free-electron capture by gas-phase C2F2 with loss of neutral CF to form CF⁻, parent molecule: difluoroacetylene
functional: B2GP-PLYP-D3(BJ)//ωB97X-D3(BJ)
remark: not checked against measurements
0 K thermochemical threshold energy: 4.48 eV

bare RuAl(110), surface Ru atom (bonded to 6 Al and 4 Ru, and to N of the adsorbate; 0.2 Å above the adsorbate-free surface's top heavy atom) beside reacted SiH(NMe2)3 (split into C6H18N3Si (on Ru) and H (on Ru)), coverage 1.00 per nm²
functional: RPBE ΔSCF on r2SCAN+rVV10 geometries
remark: its lab check passed, but had no case like this; its calibration, in a metal, may not carry over; other products may be lower
EB(Ru 3d5/2) (EF = 0, calibrated to one experimental line): 278.92 eV